| compound | case | functional | remark | result |
|---|---|---|---|---|
| Ag on Ru's site in amorphous Ru72B28 | mean over sites | r2SCAN | not checked against measurements; a learned potential made the glass; some hops differ from the host atom's; sites were chosen for an easy hop of the host's atom | impurity–vacancy binding energy with a neighboring V_Ru (positive values mean attraction) 0.42 eV |
| substitutional tantalum on an ruthenium site in a-Ru$_{80}$P$_{20}$ | mean across local environments, one per site | PBEsol on r2SCAN geometries | not checked against measurements; a learned potential made the glass; sites were chosen for an easy hop of the host's atom | impurity–vacancy binding energy with a neighboring V_Ru (positive values mean attraction) 0.17 eV; E$_{m}$ into a neighbouring V_Ru 0.46 eV |